Calculated properties

With HSE06@PBE, we obtain for C8 Pb1 Si7 (space group P3m1) a calculated VBM–CBM gap of 1.04 eV.

With r2SCAN+rVV10, we obtain for Pd1 S2 Sn1 Te2 (space group P2/m) a calculated VBM–CBM gap of 0.00 eV.

With DFT (LDA), we obtain for NbMoCo2 (space group Cmmm) a calculated VBM–CBM gap of 0.00 eV.

Calculations on HfWC2 (space group Pmm2) with DFT (r2SCAN) yield a calculated VBM–CBM gap of 0.00 eV.